Computed values

Ac1 O6 Sc1 Te1 (11-20) (space group P312, #149) (5.4-Å-thick slab) was studied in MACE-MPA-0 (machine-learned potential), where its surface energy equals 0.97 J/m2. Within PET-OMat-S+D3(BJ) (machine-learned potential), Ge1 In2 Te1 (110) (space group I-42d, #122) (4.5-Å-thick slab) is found to have a surface energy of 0.45 J/m2. Within HISS, C2 Hf1 In2 V3 (11-20) (space group P3m1, #156) (4.6-Å-thick slab) (remark: doubtful: it includes the strain energy of another functional's geometry) is found to have a surface energy of 1.97 J/m2. Within LDA, the (100) surface of Zr4NiCu (space group I422) (6.5 Å film) (remark: doubtful: it includes the strain energy of another functional's geometry) is found to have a surface energy of 2.06 J/m2.